First-principles data

Calculations on Cd₃SSe₃Sn (R3m) with GGA-PBEsol (remark: without LO-TO splitting) yield a highest optical phonon frequency at Γ of 213 cm-1. With MACE-MPA-0 (machine-learned potential), we obtain for Bi₂Mg₂O₇ (C2/m) (remark: without LO-TO splitting) a highest optical phonon frequency at Γ of 753 cm-1. With GGA-PBEsol, we obtain for As₄SiSnZn₂ (I4̄2m) (at p = 1.5 GPa) (remark: without LO-TO splitting) a highest optical phonon frequency at Γ of 413 cm-1. Calculations on CdMg₂O₄Zn (P4̄m2) (uniaxial [001] strain of -1%) with r²SCAN (remark: without LO-TO splitting) yield a highest optical phonon frequency at Γ of 625 cm-1.